Computed values

Q: What does HSEsol give for the (100) surface plane of Cs2PbCl2At2 (No. 139) (5.7 Å thick film)?
A: The theoretical minimum direct energy gap is 3.657 eV.

Task: estimate the LDA result for a (110)-oriented film of Sr2MgZn (roughly 8 Å in thickness, outermost Mg sites occupied by Ga) (remark: doubtful).
Answer: DOS within ~0.2 eV of EF 0.933 states/eV per atom